Simulation summary

A Sc dopant on a Mg site (Sc_{Mg}) in B1 magnesium oxide ([defect] = 1×10²⁰ cm⁻³, q = +1, ignoring scattering from mobile carriers) was studied in r²SCAN + T-matrix and Boltzmann transport (remark: this method missed its lab check on dopants that give free carriers; the defect's scattering is probably a little low), where its mean phonon-defect scattering rate from the force-constant change alone (2 THz) equals 0.050 ns⁻¹, its mean phonon-defect scattering rate from the force-constant change alone (3 THz) equals 0.23 ns⁻¹, its mean phonon-defect scattering rate from the force-constant change alone (4 THz) equals 0.74 ns⁻¹, its mean phonon-defect scattering rate from the force-constant change alone (6 THz) equals 3.4 ns⁻¹, its mean phonon-defect scattering rate from the force-constant change alone (8 THz) equals 21 ns⁻¹ and its mean phonon-defect scattering rate from the force-constant change alone (12 THz) equals 120 ns⁻¹.
Within r²SCAN + T-matrix and Boltzmann transport, a P dopant on an Al site (P_{Al}) in corundum (alumina) ([defect] = 1×10²⁰ cm⁻³, q = +2, ignoring scattering from mobile carriers) (remark: this method missed its lab check on dopants that give free carriers; the defect's scattering is probably a little low) is found to have a mean phonon-defect scattering rate from the force-constant change alone (2 THz) of 0.18 ns⁻¹, a mean phonon-defect scattering rate from the force-constant change alone (3 THz) of 1.1 ns⁻¹, a mean phonon-defect scattering rate from the force-constant change alone (4 THz) of 4.1 ns⁻¹, a mean phonon-defect scattering rate from the force-constant change alone (6 THz) of 57 ns⁻¹, a mean phonon-defect scattering rate from the force-constant change alone (8 THz) of 96 ns⁻¹ and a mean phonon-defect scattering rate from the force-constant change alone (12 THz) of 130 ns⁻¹.
Within PBEsol (partly with r²SCAN force constants) + T-matrix and Boltzmann transport, a Ta dopant on a Si site (Ta_{Si}) in beta-silicon carbide ([defect] = 1×10²⁰ cm⁻³, q = +1, ignoring scattering from mobile carriers) (remark: the same calculation in r2SCAN missed its lab check on dopants that give free carriers; the defect's scattering is probably a little low; from a small supercell, whose images affect the defect strongly) is found to have a mean phonon-defect scattering rate from the force-constant change alone (2 THz) of 0.20 ns⁻¹, a mean phonon-defect scattering rate from the force-constant change alone (3 THz) of 1.1 ns⁻¹, a mean phonon-defect scattering rate from the force-constant change alone (4 THz) of 3.7 ns⁻¹, a mean phonon-defect scattering rate from the force-constant change alone (6 THz) of 26 ns⁻¹, a mean phonon-defect scattering rate from the force-constant change alone (8 THz) of 75 ns⁻¹ and a mean phonon-defect scattering rate from the force-constant change alone (12 THz) of 28 ns⁻¹.
Within r²SCAN + T-matrix and Boltzmann transport, a substitutional Bi dopant (Bi_{C}) in C (carbon) in #227 ([defect] = 1×10²⁰ cm⁻³, q = +1, ignoring scattering from mobile carriers) (remark: this method missed its lab check on dopants that give free carriers) is found to have a mean phonon-defect scattering rate from the force-constant change alone (4 THz) of 0.26 ns⁻¹, a mean phonon-defect scattering rate from the force-constant change alone (6 THz) of 1.4 ns⁻¹, a mean phonon-defect scattering rate from the force-constant change alone (8 THz) of 5.0 ns⁻¹, a mean phonon-defect scattering rate from the force-constant change alone (12 THz) of 46 ns⁻¹, a mean phonon-defect scattering rate from the force-constant change alone (16 THz) of 190 ns⁻¹ and a mean phonon-defect scattering rate from the force-constant change alone (24 THz) of 110 ns⁻¹.
A vanadium dopant on a Ge site in zinc-blende GeSi (ordered model, q = -1, spin moment 2 μ_B, without phonon-carrier scattering, n_def = 1×10²⁰ cm⁻³) was studied in r²SCAN + T-matrix and Boltzmann transport (remark: this method missed its lab check on dopants that give free carriers; leaves out scattering by the defect's spin or reorientation; the real, disordered material conducts heat much less well), where its mean phonon-defect scattering rate from the force-constant change alone (0.5 THz) equals 0.030 ns⁻¹, its mean phonon-defect scattering rate from the force-constant change alone (1 THz) equals 0.52 ns⁻¹, its mean phonon-defect scattering rate from the force-constant change alone (1.5 THz) equals 3.1 ns⁻¹, its mean phonon-defect scattering rate from the force-constant change alone (2 THz) equals 15 ns⁻¹, its mean phonon-defect scattering rate from the force-constant change alone (3 THz) equals 120 ns⁻¹ and its mean phonon-defect scattering rate from the force-constant change alone (4 THz) equals 59 ns⁻¹.
A Ru dopant on an Al site (Ru_{Al}) in wurtzite aluminum nitride ([defect] = 1×10²⁰ cm⁻³, q = +1, ignoring scattering from mobile carriers) was studied in HSE06 (partly with r²SCAN force constants) + T-matrix and Boltzmann transport (remark: the same calculation in r2SCAN missed its lab check on dopants that give free carriers; the defect's scattering is probably a little low; from a small supercell, whose images affect the defect strongly), where its mean phonon-defect scattering rate from the force-constant change alone (2 THz) equals 0.49 ns⁻¹, its mean phonon-defect scattering rate from the force-constant change alone (3 THz) equals 4.0 ns⁻¹, its mean phonon-defect scattering rate from the force-constant change alone (4 THz) equals 39 ns⁻¹, its mean phonon-defect scattering rate from the force-constant change alone (6 THz) equals 58 ns⁻¹, its mean phonon-defect scattering rate from the force-constant change alone (8 THz) equals 70 ns⁻¹ and its mean phonon-defect scattering rate from the force-constant change alone (12 THz) equals 44 ns⁻¹.
Within r²SCAN + T-matrix and Boltzmann transport, a Ru dopant on an In site (Ru_{In}) in zinc-blende indium phosphide in #216 ([defect] = 1×10²⁰ cm⁻³, q = +1, ignoring scattering from mobile carriers) (remark: this method missed its lab check on dopants that give free carriers; the defect's scattering is probably a little low) is found to have a mean phonon-defect scattering rate from the force-constant change alone (0.5 THz) of 0.013 ns⁻¹, a mean phonon-defect scattering rate from the force-constant change alone (1 THz) of 0.42 ns⁻¹, a mean phonon-defect scattering rate from the force-constant change alone (1.5 THz) of 7.9 ns⁻¹, a mean phonon-defect scattering rate from the force-constant change alone (2 THz) of 37 ns⁻¹ and a mean phonon-defect scattering rate from the force-constant change alone (3 THz) of 41 ns⁻¹.
Within HSE06 (partly with r²SCAN force constants) + T-matrix and Boltzmann transport, a P dopant on an As site (P_{As}) in zinc-blende aluminum arsenide in #216 (defect conc. 1E20/cm³, charge 0) (remark: the same calculation in r2SCAN missed its lab check) is found to have a mean phonon-defect scattering rate from the force-constant change alone (0.5 THz) of 0.00020 ns⁻¹, a mean phonon-defect scattering rate from the force-constant change alone (1 THz) of 0.0037 ns⁻¹, a mean phonon-defect scattering rate from the force-constant change alone (1.5 THz) of 0.028 ns⁻¹, a mean phonon-defect scattering rate from the force-constant change alone (2 THz) of 0.15 ns⁻¹, a mean phonon-defect scattering rate from the force-constant change alone (3 THz) of 2.9 ns⁻¹ and a mean phonon-defect scattering rate from the force-constant change alone (4 THz) of 4.0 ns⁻¹.
Within HSE06 (partly with r²SCAN force constants) + T-matrix and Boltzmann transport, C on Al's site in AlSb in F-43m (charge +1, no free-carrier scattering, 1e20 defects/cm³) (remark: the same calculation in r2SCAN missed its lab check on dopants that give free carriers; the defect's scattering is probably a little low) is found to have a mean phonon-defect scattering rate from the force-constant change alone (0.5 THz) of 0.021 ns⁻¹, a mean phonon-defect scattering rate from the force-constant change alone (1 THz) of 0.49 ns⁻¹, a mean phonon-defect scattering rate from the force-constant change alone (1.5 THz) of 7.4 ns⁻¹, a mean phonon-defect scattering rate from the force-constant change alone (2 THz) of 45 ns⁻¹ and a mean phonon-defect scattering rate from the force-constant change alone (3 THz) of 86 ns⁻¹.
Within r²SCAN + T-matrix and Boltzmann transport, an Al dopant on a B site (Al_{B}) in cubic boron arsenide (defect conc. 1E20/cm³, charge 0) (remark: this method missed its lab check) is found to have a mean phonon-defect scattering rate from the force-constant change alone (1.5 THz) of 0.14 ns⁻¹, a mean phonon-defect scattering rate from the force-constant change alone (2 THz) of 0.49 ns⁻¹, a mean phonon-defect scattering rate from the force-constant change alone (3 THz) of 3.7 ns⁻¹, a mean phonon-defect scattering rate from the force-constant change alone (4 THz) of 42 ns⁻¹, a mean phonon-defect scattering rate from the force-constant change alone (6 THz) of 58 ns⁻¹ and a mean phonon-defect scattering rate from the force-constant change alone (8 THz) of 28 ns⁻¹.
An As dopant on a Si site (As_{Si}) in beta-silicon nitride in #176 ([defect] = 1×10²⁰ cm⁻³, q = +1, ignoring scattering from mobile carriers) was studied in HSE06 (partly with r²SCAN force constants) + T-matrix and Boltzmann transport (remark: the same calculation in r2SCAN missed its lab check on dopants that give free carriers; the defect's scattering is probably a little low; this method makes the pure crystal's conductivity far too high), where its mean phonon-defect scattering rate from the force-constant change alone (2 THz) equals 0.020 ns⁻¹, its mean phonon-defect scattering rate from the force-constant change alone (3 THz) equals 0.34 ns⁻¹, its mean phonon-defect scattering rate from the force-constant change alone (4 THz) equals 0.36 ns⁻¹, its mean phonon-defect scattering rate from the force-constant change alone (6 THz) equals 1.4 ns⁻¹, its mean phonon-defect scattering rate from the force-constant change alone (8 THz) equals 8.6 ns⁻¹ and its mean phonon-defect scattering rate from the force-constant change alone (12 THz) equals 32 ns⁻¹.
A N dopant on an O site (N_{O}) in wurtzite beryllium oxide in #186 ([defect] = 1×10²⁰ cm⁻³, q = -1, ignoring scattering from mobile carriers) was studied in HSE06 (partly with r²SCAN force constants) + T-matrix and Boltzmann transport (remark: the same calculation in r2SCAN missed its lab check on dopants that give free carriers; the defect's scattering is probably a little low; the change in the bonds probably reaches beyond the atoms calculated), where its mean phonon-defect scattering rate from the force-constant change alone (3 THz) equals 0.027 ns⁻¹, its mean phonon-defect scattering rate from the force-constant change alone (4 THz) equals 0.11 ns⁻¹, its mean phonon-defect scattering rate from the force-constant change alone (6 THz) equals 0.81 ns⁻¹, its mean phonon-defect scattering rate from the force-constant change alone (8 THz) equals 3.1 ns⁻¹, its mean phonon-defect scattering rate from the force-constant change alone (12 THz) equals 26 ns⁻¹ and its mean phonon-defect scattering rate from the force-constant change alone (16 THz) equals 21 ns⁻¹.
Cu on Ga's site in beta-Ga2O3 in C2/m (octahedral Ga site, neutral, 2 unpaired electrons, 1e20 defects/cm³) was studied in PBEsol (partly with r²SCAN force constants) + T-matrix and Boltzmann transport (remark: the same calculation in r2SCAN missed its lab check; leaves out scattering by the defect's spin or reorientation), where its mean phonon-defect scattering rate from the force-constant change alone (1.5 THz) equals 0.35 ns⁻¹, its mean phonon-defect scattering rate from the force-constant change alone (2 THz) equals 1.1 ns⁻¹, its mean phonon-defect scattering rate from the force-constant change alone (3 THz) equals 3.8 ns⁻¹, its mean phonon-defect scattering rate from the force-constant change alone (4 THz) equals 19 ns⁻¹ and its mean phonon-defect scattering rate from the force-constant change alone (6 THz) equals 24 ns⁻¹.
Interstitial Cu (Cu_{i}) in wurtzite zinc oxide in #186 ([defect] = 1×10²⁰ cm⁻³, q = +1, ignoring scattering from mobile carriers) was studied in r²SCAN + T-matrix and Boltzmann transport (remark: this method missed its lab check on dopants that give free carriers; the defect's scattering is probably a little low; the longest shear waves are probably too slow), where its mean phonon-defect scattering rate from the force-constant change alone (0.5 THz) equals 0.050 ns⁻¹ and its mean phonon-defect scattering rate from the force-constant change alone (1 THz) equals 0.73 ns⁻¹.
Si on Ga's site in wurtzite GaN in P63mc (charge +1, no free-carrier scattering, 1e20 defects/cm³) was studied in PBEsol (partly with r²SCAN force constants) + T-matrix and Boltzmann transport (remark: the same calculation in r2SCAN missed its lab check on dopants that give free carriers; the defect's scattering is probably a little low), where its mean phonon-defect scattering rate from the force-constant change alone (1 THz) equals 0.0096 ns⁻¹, its mean phonon-defect scattering rate from the force-constant change alone (1.5 THz) equals 0.050 ns⁻¹, its mean phonon-defect scattering rate from the force-constant change alone (2 THz) equals 0.17 ns⁻¹, its mean phonon-defect scattering rate from the force-constant change alone (3 THz) equals 1.1 ns⁻¹, its mean phonon-defect scattering rate from the force-constant change alone (4 THz) equals 5.5 ns⁻¹ and its mean phonon-defect scattering rate from the force-constant change alone (6 THz) equals 26 ns⁻¹.
Within PBEsol (partly with r²SCAN force constants) + T-matrix and Boltzmann transport, a N dopant on an O site (N_{O}) in baddeleyite-type hafnium oxide (3-fold O site, q = -1, 1e20 cm⁻³ defects, no phonon-carrier scattering) (remark: the same calculation in r2SCAN missed its lab check on dopants that give free carriers; the defect's scattering is probably a little low; the host's anharmonic force constants fit less well than usual) is found to have a mean phonon-defect scattering rate from the force-constant change alone (1.5 THz) of 0.24 ns⁻¹, a mean phonon-defect scattering rate from the force-constant change alone (2 THz) of 0.95 ns⁻¹, a mean phonon-defect scattering rate from the force-constant change alone (3 THz) of 11 ns⁻¹, a mean phonon-defect scattering rate from the force-constant change alone (4 THz) of 15 ns⁻¹, a mean phonon-defect scattering rate from the force-constant change alone (6 THz) of 14 ns⁻¹ and a mean phonon-defect scattering rate from the force-constant change alone (8 THz) of 23 ns⁻¹.